DFT results

When an In atom (bonded to 5 O; 3.30 Å from the defect) at interstitial H (charge +1; as a hydroxyl; nearest metals Ga at 2.5 Å, Zn at 2.7 Å, Zn at 2.7 Å, In at 2.8 Å and Zn at 2.8 Å) in amorphous InGaZnO4 (cooled at 3 K/ps) is calculated with HSE06 on r2SCAN geometries (remark: such values missed their lab check, which had only other elements; a learned potential made the glass), the nuclear quadrupole interaction constant C_Q(¹¹⁵In) is 147 MHz.